Calculated properties

cubic Y₂O₃ (Ia-3, No. 206), Sn hopping between interstitial positions, path: the lowest for long-range travel, charge +4 / DFT-PBEsol (remark: not checked against measurements) / migration barrier 1.71 eV / pressure derivative of the migration barrier, dE_m/dP 7.5 Å^3 / biaxial strain sensitivity of the activation energy for migration, (001) plane, tension positive, signed minimum over orientations -293 meV/% / dE_m/dε for in-plane biaxial strain, (001) plane (ε > 0 in tension, max. over orientations) 73 meV/% / lower limit over orientations of the slope of hopping barrier versus tensile strain, uniaxial loading along [110] -213 meV/% / upper limit over orientations of the slope of hopping barrier versus tensile strain, uniaxial loading along [110] 120 meV/%
indium arsenide InAs (F-43m, No. 216), relaxed [100] tensile loading at a fixed hydrostatic pressure of 8 GPa, with the pressurized crystal as the stress and strain reference / DFT-r2SCAN / transverse strain perpendicular to the loading direction and to [010] at 15% tensile strain -5.3 % / transverse strain perpendicular to the loading direction and to [010] at 17.5% tensile strain -6.1 %